compound & space group & case & theory & remark & result \\
\hline
monoclinic HfO$_{2}$ & - & Y-for-Hf substitution, charge +1, spin 1, about C1 symmetry, nucleus: O with 2 Hf at 2.04 to 2.25 Å and 1 Y at 2.27 Å, 2.81 Å from the atom with the most spin & HSE06 & a lower, rearranged state exists & ¹⁷O HFC principal value A$_{ii}$ (lowest in magnitude) 2.14 MHz; ¹⁷O A-tensor eigenvalue of intermediate magnitude 9.79 MHz; ¹⁷O principal hyperfine coupling constant (largest in magnitude) -106 MHz; core-polarization contribution to the ¹⁷O isotropic hyperfine coupling constant 34.9 MHz \\
amorphous-phase InGaZnO$_{4}$ & - & Ga atom (bonded to 4 O; 2.77 Å from the defect) at an O vacancy holding one H (charge +1; as H on metal; the missing O was bonded to 1 In, 2 Ga and 1 Zn; nearest metals Ga at 1.9 Å, Zn at 2.1 Å, In at 2.3 Å, Ga at 2.5 Å and Ga at 2.9 Å) & r2SCAN & such values missed their lab check; a learned potential made the glass & ⁷¹Ga quadrupole coupling constant (C_Q) 14.5 MHz; quadrupolar asymmetry parameter η$_{Q}$ 0.30 \\
NH$_{3}$* → NH$_{2}$* + H* on Ru(10-15) already carrying 5.9 × 10¹⁴ C$_{2}$H$_{5}$/cm² & - & lateral cell area: 1.35 nm² & r2SCAN+rVV10//rev-vdW-DF2 & not checked against measurements; the layer rearranges into a lower form than its reference; the layer has a lower arrangement that the search missed; the search may have missed a lower arrangement of the layer & energy change of the surface reaction, each species adsorbed on its own -0.55 eV \\
an O vacancy in amorphous In-Ga-Zn oxide (In:Ga:Zn = 1:3:6) & - & 154-atom sample no. 2, Fermi level at the conduction band minimum, against ½O2 & HISS & a learned potential made the glass; not checked against measurements; corrected for the glass's own relaxation & formation plus migration energy for long-range diffusion, from the lowest-energy site, charge state +2 5.23 eV \\
interfacial Mo in the Ru(0001)/bcc-Ta(110) coincidence-lattice supercell & - & 0.76 nm² of interface per solute atom, supercell with 6:5 surface cells, rotation angle 19.5°, in-plane strains in Ta of 0.2% and -1.8% & RPBE & the same calculation in r2SCAN missed its lab check; an idealized interface, with no sites tried inside the Ta; the conductor would break within itself first & Rice-Wang change in work of separation per solute atom, solute on the Ru fracture surface (negative if embrittling) -0.24 eV \\
alpha-quartz SiO$_{2}$ & P3$_{2}$21 & Hf–vacancy defect pair ($\mathrm{Hf_{Si}}$–$\mathrm{V_{Si}}$), charge 0, atom: O with 1 Si at 1.60 Å and 1 Hf at 2.05 Å, 1.7 Å from the defect & r2SCAN ΔSCF & such values missed their lab check & O 1s core-level shift relative to the perfect crystal -1.88 eV; initial-state component of the oxygen 1s XPS chemical shift, referenced to the defect-free host -1.24 eV; final-state term of the O 1s CLS (referenced to the defect-free bulk) -0.64 eV \\
Mo(110) + 0.5 ML O (2×1, 3-fold hollow) + 7.2 Cl(ads) per nm² & - & removal of one surface atom as MoO2Cl2(g), A = 1.12 nm² per surface cell & r2SCAN+rVV10 & not checked against measurements; a rebuilt layer, which a real surface needn't reach; an upper bound & removal energy at the easiest site found, with any ligands taken from the surface 3.51 eV \\
WSi$_{2}$ & I4/mmm & C11b structure, uniaxial [100] tension superimposed on a constant hydrostatic tensile stress of 2 GPa, other stress components relaxed, stress and strain relative to the hydrostatic state & r2SCAN & past the first instability in r2SCAN & strain enthalpy at 15% tensile strain 285.7 meV atom⁻¹; strain enthalpy at 15.6% tensile strain 305.9 meV atom⁻¹; strain enthalpy at 16.2% tensile strain 325.1 meV atom⁻¹; strain enthalpy at 16.9% tensile strain 344.7 meV atom⁻¹; strain enthalpy at 17.5% tensile strain 363.4 meV atom⁻¹ \\
Hf$_{0.5}$Zr$_{0.5}$O$_{2}$, tetragonal, S.G. P42/nmc, 18.8% of cation sites occupied by Sn & - & zero pressure, one Hf$_{13}$Zr$_{13}$Sn$_{6}$O$_{64}$ SQS & HSE06 & the same calculation in r2SCAN+rVV10 missed its lab check; the tetragonal cell is distorted, and is tetragonal only on average; linear only in small fields; functionals disagree widely & average clamped static dielectric constant 106.3; ε$_{min}$^S (static, smallest principal value) 16.8; middle principal static relative permittivity at fixed strain 54.2; ε$_{max}$^S (static, largest principal value) 247.8 \\
gaseous Mo(EtCp)2H & - & name: bis(ethylcyclopentadienyl)hydridomolybdenum & r2SCAN-D4//ωB97X-D3(BJ) & not checked against measurements & vertical ionization energy 5.94 eV; E(neutral) − E(anion) with both at the neutral equilibrium geometry 0.46 eV; adiabatic electron affinity E$_{ea}$ 0.66 eV; vertical detachment energy of the anion 0.72 eV \\
a-Ta$_{2}$O$_{5}$ (4.7 OH/nm²) & - & reaction C4H9S* → C4H8 + S* + H* at a full inhibitor layer of butanethiol (bound by BuSH + OH* → C4H9S* + H2O; 3.1 per nm²), slab cell with a surface area of 1.27 nm² & r2SCAN+rVV10 & this method missed its lab check on layers' densities and losses; one patch of a glass that a learned potential made; the slab has a lower form & barrier height 1.94 eV; reaction energy excluding product desorption 1.45 eV; reaction energy to the separated products 1.96 eV; gaseous product desorption energy 0.51 eV \\
H-elimination step cyclo[C(CH$_{3}$)N(CH$_{3}$)SiHN(CH$_{3}$)]* → cyclo[C(CH$_{3}$)N(CH$_{3}$)SiN(CH$_{3}$)]* + H* on an Co(0001) slab & - & - & RPBE//rev-vdW-DF2 & not checked against measurements & energy change of the surface reaction, each species adsorbed on its own -0.10 eV \\
NiSi & Pnma & B bound to the Ni vacancy, B with 4 Si and 1 Ni neighbors, incl. vacancy formation, μ_B from α-rhombohedral B, μ_Ni from pure Ni & PBEsol on rescaled r2SCAN geometries & not checked against measurements & heat of solution without zero-point correction 3.07 eV \\
sp²-hybridized amorphous BN & - & reaction B-N + H2 → B-H + H-N of one molecule with one B-N bond, representative scissile bond of 1.46 Å, attacked B center 3-fold coordinated by N, departing N 3-fold by B, angled 119° and 129° from that bond & r2SCAN+rVV10 & this method missed its lab check on reaction energies; the glass is a bond-switching model; the attacked bond doesn't fully break & Gibbs free energy of reaction at 25 °C with each gas at 1 bar 1.39 eV; Gibbs free energy of reaction at 400 °C with each gas at 1 bar 1.91 eV; Gibbs free energy of reaction at 900 °C with each gas at 1 bar 2.62 eV \\
diamond cubic Si & - & Ge–Zn defect pair ($\mathrm{Ge_{Si}}$–$\mathrm{Zn_{Si}}$), charge 0, spin 1, about Cs symmetry, nucleus: Si with 3 Si at 2.35 to 2.36 Å and 1 Ge at 2.40 Å, 2.4 Å from the atom with the most spin, mean of 2 alike & HSE06 & the ground state is unsure; the isotropic part lacks core polarization & smallest-magnitude principal value of the ²⁹Si hyperfine tensor 1.10 MHz; ²⁹Si principal hyperfine coupling constant (intermediate in magnitude) 1.63 MHz; silicon-29 hyperfine interaction along the principal axis of strongest coupling -6.74 MHz \\
amorphous InGaO_x (In/Ga = 1/1) & - & O atom (bonded to 2 In and 2 Ga at 1.87 to 2.33 Å), non-defective cell, melt-quench realization 4 & HSE06 on r2SCAN geometries & such values missed their lab check; a learned potential made the glass & ¹⁷O C_Q -2.44 MHz \\
dissociative electron attachment to gas-phase AlF$_{2}$I yielding AlF$_{2}$⁻ + I & - & - & CCSD(T)//ωB97X-D3(BJ) & not checked against measurements & thermochemical threshold at 0 K 1.45 eV \\
aqueous-phase hydrolysis of the Si-N linkage by H$_{3}$O⁺ in the Si(NH$_{2}$)$_{3}$-NHBH$_{2}$ cluster representing SiBN & - & 3 additional explicit water molecules, 1 M etchant, associative mechanism & DLPNO-CCSD(T)/CBS//B3LYP-D4 plus ωB97M-V/SMD solvation & this method missed its lab check & ΔG(INT3, adduct) vs. separated reactants at 25 °C -104.7 kJ mol⁻¹; Gibbs energy of the fourth transition state relative to the separated reactants (Si-N breaks and 3 H transfers, 25 °C) 24.8 kJ/mol; Gibbs free energy change from the separated reactants to the product complex at 25 °C -123.8 kJ mol⁻¹ \\
appearance of Co⁺ from gas-phase CoI under electron impact (co-products: I + 2 e⁻) & - & - & B2GP-PLYP-D3(BJ)//ωB97X-D3(BJ) & not checked against measurements; includes a large, rough spin-orbit shift & thermochemical threshold at 0 K 10.25 eV \\
H_O in a-GaZnO (Ga:Zn = 1:2) & - & charge state +1, H bonded to two Zn atoms (1.66 and 1.78 Å), closest O 2.53 Å away from H & r2SCAN & a learned potential made the glass; this method's wavenumbers just missed their lab check & harmonic ν$_{max}$ of H 1453 cm^-1; q$_{Bader}$(H) -0.45 e \\
Pca2_1 Hf$_{0.5}$Zr$_{0.5}$O$_{2}$:W with 6.25% W and 3.12% charge-compensating vacancies, both on the cation sublattice & - & unstressed, one Zr$_{15}$Hf$_{14}$W$_{2}$O$_{64}$ SQS, +P to −P along the lowest unconstrained path located, 32 f.u. switched & r2SCAN & not checked against measurements & ferroelectric switching barrier 31.9 meV per formula unit \\
a single Pd adatom on one layer of pseudomorphic Pd on Cu(111) & - & - & RPBE & the same calculation in r2SCAN+rVV10 missed its lab check on metal adatoms; the adatom is metastable, as it's lower once it enters or rearranges the surface; the added element's arrangement is assumed & adatom adsorption energy E$_{ads}$ (gas-phase atom as zero, negative if bound) -1.999 eV \\
SiO$_{2}$/Si(001) stack (structure 2) & - & Si atom (bonded to 2 O at 1.60 to 1.62 Å, 1 H at 1.65 Å and 1 Si at 2.26 Å; bonded to the added H; 0.5 Å into the amorphous SiO2 from the interface) at interstitial H (charge +1; 0.2 Å into the Si from the interface) in a stack & r2SCAN ΔSCF on HSE06 geometries & atoms' shifts narrowly missed their lab check; one small model of the interface; includes a wider rearrangement of the stack; atoms move off their sites; the frozen core made Si's shifts 12% too large in test molecules; includes this model's interface dipole & Si 2p BE shift (zero at the mean line inside defect-free Si) 3.02 eV \\
hydroxylated α-Al2O3(0001), with 15.3 bridging OH per nm² & - & reaction O-H* + O-Si(OEt)3* → (O)2Si(OEt)2* + EtOH (later ligand exchange; following O-H* + Si(OEt)4 → O-Si(OEt)3* + EtOH; the grafted Si is bonded to one O of the surface), 1.37 nm² cell & r2SCAN+rVV10 & this method missed its lab check on barriers & forward activation energy 1.22 eV; E$_{b}$,rev referenced to the adsorbed products 0.85 eV \\
amorphous-phase Ga$_{2}$O$_{3}$ & - & O atom (bonded to 2 Ga; to 4 Ga without the defect; 1.98 Å from the defect) at an O vacancy (charge +2; the missing O was bonded to 4 Ga; nearest metals Ga at 1.9 Å, Ga at 2.1 Å, Ga at 2.4 Å, Ga at 2.6 Å and Ga at 3.1 Å) & r2SCAN & such values missed their lab check; a learned potential made the glass & ¹⁷O C_Q 4.90 MHz; quadrupolar asymmetry parameter η$_{Q}$ 0.46 \\
Pt2Si & I4/mmm & Pt vacancy & PBEsol + defect scattering theory & not checked against measurements; spin-orbit coupling would change it & Tr(Δρ$_{0}$)/(3c) (c → 0) 6.69 μΩ cm per at.% \\
c-BAs & - & interstitial H atom, charge -1, defect conc. 1E20 cm-3, w/o free-carrier scattering & PBEsol (partly with r2SCAN force constants) + T-matrix and Boltzmann transport & the same calculation in r2SCAN missed its lab check on dopants that give free carriers; from a small supercell, whose images affect the defect strongly & average defect scattering rate of 1.5 THz phonons from the force-constant difference alone 0.26 ns⁻¹; average defect scattering rate of 2 THz phonons from the force-constant difference alone 0.90 ns⁻¹; average defect scattering rate of 3 THz phonons from the force-constant difference alone 7.2 ns⁻¹; average defect scattering rate of 4 THz phonons from the force-constant difference alone 36 ns⁻¹; average defect scattering rate of 6 THz phonons from the force-constant difference alone 35 ns⁻¹; average defect scattering rate of 8 THz phonons from the force-constant difference alone 31 ns⁻¹ \\
ordered Hf$_{0.5}$Zr$_{0.5}$O$_{2}$ & Pc & interstitial Ga atom, ordered alloy, at the energy minimum of the migration path & HSE06 & a rival form or path lies close; not checked against measurements & relaxation volume ΔV$_{rel}$ of the +3 charge state, Fermi energy at the valence band edge 20.0 Å3; relaxation volume for q = +3, E$_{F}$ at the CBM 25.2 Å3 \\
rhombohedral GeTe & - & Sn-for-Ge substitution, μ$_{i}$ = μ$_{i}$(pure element) for every species & r2SCAN+rVV10 with HSE06 band edges & not checked against measurements & formation energy with the Fermi level at midgap -0.33 eV; equilibrium charge state for a mid-gap Fermi level 0.00 e \\
formation of 2 CCC* from open-chain C6* on the Rh(111) slab & - & chain-C6: a chain of bare carbon atoms & optB88-vdW//rev-vdW-DF2 & the same calculation in rev-vdW-DF2 missed its lab check; the surface itself rearranges & activation energy from the adsorbed reactant 1.65 eV \\
orthorhombic Ni$_{3}$Sb & - & after r2SCAN structural relaxation, unit cell with a < c < b & r2SCAN & - & ballistic conductance per unit area across the (001) plane 0.858 ×10¹⁵ S/m²; ballistic conductance per unit area across the (100) plane 0.976 ×10¹⁵ S/m²; ballistic conductance per unit area across the (010) plane 0.742 ×10¹⁵ S/m²; ballistic conductance per unit area across the (110) plane 0.923 ×10¹⁵ S/m²; ballistic conductance per unit area across the (101) plane 0.960 ×10¹⁵ S/m²; ballistic conductance per unit area across the (011) plane 0.796 ×10¹⁵ S/m² \\
4H-SiC & - & Mg–C defect pair ($\mathrm{Mg_{Si}}$–$\mathrm{C_{i}}$), 4H host, C1-symmetric defect of net charge 0 & r2SCAN & the structure may be metastable in r2SCAN & C-C bond distance at the defect site 1.238 Å; total magnetic moment (spin contribution) 0 μ_B \\